dissociative (e,2e) reaction of gas-phase BaS leading to S⁺ and atomic Ba by ωB97M-V//ωB97X-D3(BJ) (remark: not checked against measurements) => 0 K thermochemical threshold energy 14.69 eV